## ThOsSi₃ (space group I4mm), (100) slab, t_film = 12.6 Å
r2SCAN+rVV10 results
work function: 4.24 eV

## La₃Pt₄Zn₂Cd₂ (space group Imm2)
BEEF-vdW results
remark: doubtful: it includes the strain energy of another functional's geometry
energy of mixing from La3Pt4Zn4 and La3Pt4Cd4 in the Immm structure: 11.92 meV/atom

## manganese monoboride (space group Cmcm), (001) slab, t_film = 8.8 Å
DFT-PBEsol results
surface energy: 3.52 J/m2

## K2TlBr3 (space group Immm)
DFT (LDA) results
remark: doubtful
hole mass (harmonic mean over directions): 0.937 m_e

## Zr₃Se₂ (space group I4/mmm)
DFT-PBEsol results
density of states within about 0.2 eV of the Fermi level: 0.450 states/eV per atom
shear modulus (Hill average): 51.57 GPa
Young's modulus (Hill average): 125.7 GPa
elastic constant C11: 184.6 GPa
elastic constant C12: 108.8 GPa
elastic constant C13: 43.48 GPa

## In₃Ga₂₁Te₁₀Br₂S₁₂ (space group P31m), middle dopant–dopant configuration
rVV10 results
interaction energy of the pair (negative for attraction): 0.166 eV

## Y2PtAl (space group P4/mmm), (110) surface, 12.5 Å film
r2SCAN+D3(BJ)+SOC results
density of states within about 0.2 eV of the Fermi level: 0.587 states/eV per atom

## Ba6ZrS8 (space group Fm-3m), As substituting for S (5-fold site), 1 in 16
SCAN0 results
theoretical widest gap near the Fermi level: 1.990 eV
theoretical gap between filled and empty levels: 0.000 eV
net spin moment of the cell: 1 μB
largest spin moment on one atom: 0.378 μB

## La3Ag3In (space group P-1), (010) surface, 11.2 Å film
hybrid DFT (HSE06) results
work function: 2.80 eV

## Al6P2As3Sb (space group Pmm2), neutral As vacancy (site 2 of 3), 24-atom cell, from the pure elements
PBEsol+D3(BJ) results
remark: doubtful: it includes the strain energy of another functional's geometry
defect formation energy: 3.86 eV

## AlGa₅Si₆P₆ (space group Cm)
DFT (LDA) results
remark: doubtful
mean electron mass: 0.32 m_e

## GaAl₄Se₇ (space group Pmn2₁), neutral vacancy on the Al sublattice (site 1 of 2), 24 atoms/cell
OFR2 results
remark: doubtful: the average over energy may be far from the value at the Fermi level itself, and can even change the other way
density of states within about 0.4 eV of the Fermi level: 0.236 states/eV per atom

## Y3ScIn4 (space group P4/mmm), (110) surface, 10.3 Å film
DFT (r2SCAN) results
density of states within about 0.2 eV of the Fermi level: 0.787 states/eV per atom

## Au₃Ag (space group Pmm2), neutral Au on the Ag site, supercell size: 32 atoms, chemical potential limit: Ag-rich
DFT-PBEsol results
defect formation energy: 0.16 eV

## NbSn2 (space group I4/mcm), (100) surface, 10.3 Å film
DFT (r2SCAN) results
mean distance to the nearest neighbour: 2.882 Å
distance between the film's outermost nuclei: 9.032 Å
shortest distance between two atoms: 2.786 Å

## SrPt₂CuGa (space group I-4m2), Ag on the Cu site, site fraction 1/5
DFT (r2SCAN) results
substitution energy: 0.32 eV